{"compound": "tetragonal SrTiO3", "space_group": "I4/mcm", "system": "vacancy of Sr next to interstitial H, charge -1, atom: Sr with 12 O at 2.67 to 2.86 Å, 3.9 Å from the defect", "method": "r²SCAN ΔSCF", "remark": "such values missed their lab check, which had only other elements", "Sr 3d BE shift vs. pristine crystal [eV]": 0.09, "initial-state contribution to the Sr 3d core-level shift relative to the perfect crystal [eV]": 0.09, "screening contribution to the Sr 3d binding-energy shift with respect to the pristine crystal [eV]": 0.00}